Computed values

compound & symmetry & system & theory & band gap of the bands used, in HSE06 with spin-orbit coupling [eV] \\
\hline
Mg4Te3S & Pmm2 & - & r²SCAN's bands fitted to HSE06's (with spin-orbit coupling) & 2.56 \\
NaCuSe2 & P21/c & temperature: 600, bands: hse06, carriers: electrons, doping: 19 & r²SCAN's bands fitted to HSE06's (with spin-orbit coupling) & 0.95 \\
Lu2UO6 & P321 & temperature: 900, bands: hse06, carriers: electrons, doping: 19 & r²SCAN's bands fitted to HSE06's (with spin-orbit coupling) & 3.53 \\
ordered MgSe0.75S0.25 & R3m & - & r²SCAN's bands fitted to HSE06's (with spin-orbit coupling) & 3.50 \\
MgB4 & Pnma & - & r²SCAN's bands fitted to HSE06's (with spin-orbit coupling) & 0.67 \\
Cu2ZnSiTeSe3 & Cm & - & r²SCAN's bands fitted to HSE06's (with spin-orbit coupling) & 1.30 \\
La6MoO12 & R-3 & - & r²SCAN's bands fitted to HSE06's (with spin-orbit coupling) & 3.70 \\
B2AsP & I-42d & - & r²SCAN's bands fitted to HSE06's (with spin-orbit coupling) & 1.82 \\
Cd4ZnTe5 & R3m & - & r²SCAN's bands fitted to HSE06's (with spin-orbit coupling) & 1.28 \\
Cd2Si2BiAs3 & C2 & - & r²SCAN's bands fitted to HSE06's (with spin-orbit coupling) & 0.52 \\
SbPO4 & P21/m & - & r²SCAN's bands fitted to HSE06's (with spin-orbit coupling) & 5.42 \\
Sc2TeSe2 & Immm & - & r²SCAN's bands fitted to HSE06's (with spin-orbit coupling) & 0.89 \\